Calculated properties

Formula & Symmetry & Case & experiment & Theory & Remark & Result \\
\hline
zincblende BeS & F4̄3m & substitutional Bi impurity at the Be site, substitution level 1/16 & - & PBEsol & doubtful: the moment doesn't fit the electron count, so bands are partly filled on this k-mesh & total spin magnetic moment of the cell 0.778 Bohr magnetons; highest spin magnetic moment among all atomic sites 0.089 Bohr magnetons \\
trigonal InSnSe₃ & P3̄1m & - & - & LDA & doubtful: the gap is so narrow that the bands may be crossed or inverted & computed Eg^dir 0.467 eV \\
tetragonal BaZn₂AlGe & I4mm & (100) surface, 11.1-Å-thick slab & - & LDA & - & density of electronic states g(E) within roughly 0.2 eV on either side of the Fermi level 0.318 states/eV per atom \\
rhombohedral Sc₄IrNi₂ & R3̄m & - & - & r2SCAN & - & cell length a 4.456 angstrom; c lattice constant 21.76 angstrom; mass density 6.516 g/cm³; mean nearest-neighbour distance 2.710 angstrom; minimum nearest-neighbour distance 2.681 angstrom \\
tetragonal Ti₂NbGe₂ & P4/mbm & - & - & SevenNet-0 (machine-learned potential) & - & GH 41.46 GPa; Young's modulus E in the Hill approximation 113.0 GPa; single-crystal elastic constant C11 220.8 GPa; single-crystal elastic constant C12 118.6 GPa; single-crystal elastic constant C13 108.5 GPa; single-crystal elastic constant C33 151.4 GPa \\
monoclinic RbSnCl₃ & P2₁/m & - & - & HSE06 & - & cell length a 5.905 angstrom; b-axis length 7.360 angstrom; c lattice constant 8.518 angstrom; mass density 2.920 g/cm³; mean nearest-neighbour distance 2.693 angstrom; angle β between the conventional lattice vectors a and c 107.4 ° \\
trigonal BaAlSiH & P3m1 & - & - & r2SCAN & - & median of the optical transition energies 3.099 eV \\
orthorhombic Cd₂HgS₂Se & Cmc2₁ & substitutional Ga impurity at the Hg site, substitution level 1/6 & - & r2SCAN & - & ΔE_sub -0.28 eV \\
ilmenite NiTiO₃ & R3̄ & (112̄0) surface, 5.0-Å-thick slab & - & PBEsol & not the ground state & highest spin magnetic moment among all atomic sites 1.520 Bohr magnetons \\
Ag5Se & P-62m & - & - & HSE06 & - & density of electronic states g(E) within roughly 0.4 eV on either side of the Fermi level 0.174 states/eV per atom \\
tetragonal YMnGe & P4/nmm & - & - & MACE-MPA-0 (machine-learned potential) & - & GH 41.23 GPa; Young's modulus E in the Hill approximation 103.3 GPa; single-crystal elastic constant C11 117.5 GPa; single-crystal elastic constant C12 56.56 GPa; single-crystal elastic constant C13 48.08 GPa; single-crystal elastic constant C33 93.47 GPa \\
tetragonal PtPd₄Ni₄ & I4/mmm & (100) surface, 8.0-Å-thick slab & - & HSE06 & - & density of electronic states g(E) within roughly 0.2 eV on either side of the Fermi level 0.272 states/eV per atom; spin polarization near the Fermi level -23.80 %; highest spin magnetic moment among all atomic sites 1.428 Bohr magnetons \\
tetragonal Cs₂MgBr₄ & I4/mmm & (100) surface, 13.4-Å-thick slab & - & LDA & - & CBM depth below vacuum 2.36 eV \\
monoclinic Ag₂In₂GeO₆ & C2/m & - & - & SevenNet-0 (machine-learned potential) & - & bulk modulus B 88 GPa \\
Ca3Pt2Ga9 & C2/m & Ta substituting for Ca (16-fold site), 1 in 6 & - & MACE-MPA-0 (machine-learned potential) & - & ΔE_sub 3.18 eV \\
orthorhombic LuB₂C & Pbam & (100) surface, 13.3-Å-thick slab & - & LDA & - & density of electronic states g(E) within roughly 0.2 eV on either side of the Fermi level 0.207 states/eV per atom \\
rhombohedral Cd₆S₅Se & R3 & substitutional In impurity at the Cd site (site 1 of 4), substitution level 1/12 & - & LDA & doubtful: it includes the strain energy of another functional's geometry & ΔE_sub 0.93 eV \\
tetragonal YCu₄Zn₂ & I4/mmm & - & - & r²SCAN+rVV10 & - & density of electronic states g(E) within roughly 0.4 eV on either side of the Fermi level 0.400 states/eV per atom \\
orthorhombic ZnGaNO & Pmc2₁ & - & - & HSEsol & - & average volume per atom 11.4 Å3/atom \\
orthorhombic Li & Immm & - & - & HSE06 & - & density of electronic states g(E) within roughly 0.4 eV on either side of the Fermi level 0.390 states/eV per atom \\
orthorhombic LaNiGe₂ & Pnma & - & - & LDA & - & density of electronic states g(E) within roughly 0.4 eV on either side of the Fermi level 0.415 states/eV per atom \\
monoclinic Fe₃Co₂Ga & C2/m & - & - & AM05 & doubtful: it includes the strain energy of another functional's geometry & ΔHf -0.07 eV atom⁻¹ \\
cubic ZrV₂O₇ & Pa3̄ & - & optical gap = 2.05 eV (ceramic, 298 K, UV-vis absorption) & HSEsol & - & computed max. energy gap near EF 4.147 eV; computed HOMO-LUMO gap 4.147 eV \\
rhombohedral Ti₅Ta₃C₄ & R3m & neutral vacant C site (next to 2 Ta and 4 Ti), supercell size: 24 atoms & - & TM & - & density of electronic states g(E) within roughly 0.4 eV on either side of the Fermi level 0.679 states/eV per atom \\